Calculated properties

Within r2SCAN with HSE06 band edges, the point defect Al_Mg in magnesium chromate(VI) (MgCrO4) [Cmcm] (remark: further charges may be stable) is found to have a trap level Et − Ev (+/0) of 2.62 eV and a donor ionization energy (+/0) of 1.16 eV.

The point defect Zr_Pm in PmPr2Cs3S6 [C2/m] was studied in r2SCAN+rVV10 with HSE06 band edges (remark: further charges may be stable; 4f levels left out), where its trap level Et − Ev (+/0) equals 2.64 eV and its donor ionization energy (+/0) equals 0.36 eV.

Within HSE06 hybrid DFT, a (11-20)-oriented hexagonal triberyllium dinitride surface (terminated by Be3N2 over Be3N2, from the bulk band edges) is found to have an electron affinity of 1.58 eV.

Within HSE06 hybrid DFT, the (10-10) surface of KAsF6 [R-3m] (ending in F (out of 3 F) over 2 F (out of 3 F) and KAs, from the bulk band edges) is found to have an electron affinity of 3.32 eV.

Within r2SCAN meta-GGA, the (100) surface of SiO2 [C2/c] (ending in SiO over O) is found to have a surface energy per unit area of 1.68 J/m². As measured, SiO2 (phase not stated) has a mean surface energy of 0.2577 J/m² (powder, filler surface in air, sum of dispersion and polar components, gravimetric wetting measurement).

The neutral point defect V_Sr in Sn2CaSrO6 [Pmn21] (Sr-rich) was studied in r2SCAN meta-GGA, where its unrelaxed formation energy E_f equals 11.03 eV and its ΔM_tot equals 2 Bohr magnetons.

Within r2SCAN with HSE06 band edges, the point defect V_N in orthorhombic antiperovskite Ca3AsN (remark: further charges may be stable) is found to have a trap level Et − Ev (2+/+) of 0.90 eV, a trap depth Ec − Et (2+/+) of 0.80 eV, a trap level Et − Ev (+/0) of 1.69 eV and a donor ionization energy (+/0) of 0.01 eV.

Within r2SCAN meta-GGA, a (10-10)-oriented AlMnLa3S7 surface [P63] (terminated by S over S and La) is found to have a μ_loc (topmost Mn atoms) of 4.20 Bohr magnetons.

The point defect Cl_O in silver tantalate (AgTaO3) [R-3c] was studied in HSE06 hybrid DFT (remark: further charges may be stable), where its trap level Et − Ev (+/0) equals 3.37 eV and its donor ionization energy (+/0) equals 0.00 eV.

Within r2SCAN meta-GGA, a H_i-N_O pair in cubic diindium trioxide (remark: N_O–H_i(+6) is lower with its parts further apart; N_O–H_i(+6) may not be converged; the host may rearrange around N_O–H_i(+6)) is found to have a metastable trap level Et − Ev (6+/5+) of -0.44 eV.

A self-trapped electron in GaMg2SbN4 [Pmn21] was studied in r2SCAN meta-GGA (remark: no self-trapped carrier was found), where its EST equals 0.00 eV.

Within HSE06 hybrid DFT, Y on Hf's site next to interstitial H in HfSiO4 [I41/amd] is found to have a metastable acceptor ionization energy (0/-) of 6.49 eV, a metastable trap depth Ec − Et (0/-) of 0.75 eV, a metastable trap level Et − Ev (-/2-) of 3.76 eV and a metastable trap depth Ec − Et (-/2-) of 3.48 eV.

Within r2SCAN with HSE06 band edges, Se vacancy in Cu2HfSe3 [C2/m] (site 4i at 0.42 0 0.65) is found to have a no-phonon line energy for hole trapping by the defect in charge state +1 of 0.95 eV, a Franck–Condon shift for hole capture at charge +1 of 0.40 eV, a mean phonon energy ħω for hole capture at q = +1 of 15 meV, a S (Huang–Rhys, lower bound) for h⁺ capture at q = +1 of 26.0, a classical activation barrier to radiationless hole capture at a centre of charge +1 of 0.20 eV and a PL band maximum ħω_max for radiative capture of a VBM hole in charge state +1 of 0.56 eV.

The (112) surface of γ''-NbNi3 [I4/mmm] (ending in NbNi3 over NbNi3) was studied in r2SCAN meta-GGA, where its surface energy per unit area equals 2.41 J/m².

Within r2SCAN+rVV10, the neutral point defect V_Sb in BiSc4Sb3 [I4/mmm] (site 4d at 0 0.5 0.25, Sb-rich) is found to have an energy of formation of 3.45 eV.

The neutral point defect V_Sc in Sc2KF7 [Cmmm] (Sc-rich) was studied in r2SCAN meta-GGA, where its unrelaxed formation energy E_f equals 20.58 eV and its ΔM_tot equals 1 Bohr magnetons.